First-principles data

At the HSE06 on r²SCAN geometries level, an O atom (of a hydroxyl; neighbours Ga at 1.85 Å (which has 4 O), Ga at 1.99 Å (5 O); H at 0.982 Å; 0.98 Å from the defect) at interstitial H (charge +1; as a hydroxyl; nearest metals Ga at 2.3 Å, Zn at 2.5 Å, Zn at 2.6 Å, Ga at 2.6 Å and Zn at 2.8 Å) in amorphous InGaZnO4 generated with a cooling rate of 270 K/ps (remark: such values missed their lab check; a learned potential made the glass; includes a lasting rearrangement of the glass) shows a ¹⁷O NMR quadrupolar coupling parameter C_Q of 6.54 MHz and a quadrupolar asymmetry parameter η_Q of 0.51.